{"formula": "orthorhombic Al1 W5", "sg": "Cmmm", "xc": "DFT-r2SCAN", "calculated density [g/cm^3]": 16.68, "energy relative to competing phases [meV/atom]": 96, "cohesive energy [eV per atom]": 7.20, "density of states at the Fermi level [per eV per atom]": 0.42}
{"formula": "rhombohedral As2 Ge3 Te6", "sg": "R-3m", "case": "no spin", "measured": "As2 Ge3 Te6 (trigonal, R-3m): density 6.29 g/cm³ (X-ray density)", "xc": "r2SCAN+rVV10", "calculated density [g/cm^3]": 6.24, "cohesive energy [eV per atom]": 3.05, "density of states at the Fermi level [per eV per atom]": 0.048}
{"formula": "hexagonal B6 Ta1 Zr2", "sg": "P6/mmm", "xc": "DFT-r2SCAN", "calculated density [g/cm^3]": 8.03, "energy relative to competing phases [meV/atom]": 13, "cohesive energy [eV per atom]": 7.22, "density of states at the Fermi level [per eV per atom]": 0.20}
{"formula": "cubic Ir7 Zn1", "sg": "Fm-3m", "xc": "DFT-r2SCAN", "calculated density [g/cm^3]": 20.74, "energy relative to competing phases [meV/atom]": 16, "cohesive energy [eV per atom]": 6.46, "density of states at the Fermi level [per eV per atom]": 0.75}
{"formula": "Ba3SrCa2W2O12", "sg": "P1", "xc": "DFT-r2SCAN", "calculated density [g/cm^3]": 6.48, "energy relative to competing phases [meV/atom]": 8, "cohesive energy [eV per atom]": 6.17}
{"formula": "monoclinic Be2 Mg1 Te3", "sg": "Cc", "xc": "r2SCAN+rVV10", "calculated density [g/cm^3]": 4.56, "energy relative to competing phases [meV/atom]": 44, "cohesive energy [eV per atom]": 3.44}
{"formula": "hexagonal Ca1 Ge4 Ni6", "sg": "P-6m2", "xc": "DFT-r2SCAN", "calculated density [g/cm^3]": 7.64, "energy relative to competing phases [meV/atom]": 3, "cohesive energy [eV per atom]": 4.53, "density of states at the Fermi level [per eV per atom]": 0.43}
{"formula": "monoclinic B2 Cu2 Se1 Te3", "sg": "C2", "xc": "DFT-r2SCAN", "calculated density [g/cm^3]": 6.21, "energy relative to competing phases [meV/atom]": 172, "cohesive energy [eV per atom]": 3.64}
{"formula": "orthorhombic Se1 Si2", "sg": "Cmcm", "xc": "r2SCAN+rVV10", "calculated density [g/cm^3]": 3.27, "energy relative to competing phases [meV/atom]": 53, "cohesive energy [eV per atom]": 4.31}
{"formula": "monoclinic Be1 Ca7 O32 Zr12", "sg": "Cm", "xc": "DFT-r2SCAN", "calculated density [g/cm^3]": 4.24, "energy relative to competing phases [meV/atom]": 107, "cohesive energy [eV per atom]": 6.92}
{"formula": "monoclinic dithallium tritelluride", "sg": "C2/c", "measured": "Tl2Te3 (monoclinic, Cc): density 7.988 g/cm³ (X-ray density, X-ray diffraction)", "xc": "r2SCAN+rVV10", "calculated density [g/cm^3]": 7.88, "energy relative to competing phases [meV/atom]": -3, "cohesive energy [eV per atom]": 2.67}
{"formula": "trigonal Al1 In1 N2", "sg": "P3m1", "xc": "DFT-r2SCAN", "calculated density [g/cm^3]": 5.46, "energy relative to competing phases [meV/atom]": 128, "cohesive energy [eV per atom]": 4.63}
{"formula": "cubic Au1 Ho1 Pb1", "sg": "F-43m", "xc": "DFT-r2SCAN", "calculated density [g/cm^3]": 12.26, "energy relative to competing phases [meV/atom]": -84, "density of states at the Fermi level [per eV per atom]": 0.03}
{"formula": "LiNd2Si2", "sg": "P4/mbm", "xc": "DFT-r2SCAN", "calculated density [g/cm^3]": 4.88, "energy relative to competing phases [meV/atom]": 40, "density of states at the Fermi level [per eV per atom]": 0.48}
{"formula": "rhombohedral Ir3 La6 Pt1", "sg": "R3", "xc": "DFT-r2SCAN", "calculated density [g/cm^3]": 9.85, "energy relative to competing phases [meV/atom]": 19, "cohesive energy [eV per atom]": 5.88, "density of states at the Fermi level [per eV per atom]": 0.84}
{"formula": "monoclinic Mg4 O5 Zn1", "sg": "C2/m", "xc": "DFT-r2SCAN", "calculated density [g/cm^3]": 4.32, "energy relative to competing phases [meV/atom]": 18, "cohesive energy [eV per atom]": 4.94}